Computed values

At the DFT-LDA level, rhombohedral AlO3Sc (R32) (uniaxial strain ε = +2% along [0001]) (remark: doubtful) shows a m_h* (harmonic average over directions) of 1.729 m_0.

At the MS2 level, Zr3Si5C8 (P-4) (+1.5% biaxial strain in the (100) plane) shows a m_h* (harmonic average over directions) of 0.850 m_0, a strain energy of 3.925 meV per atom and an average in-plane stress (tensile positive) of 3.425 GPa.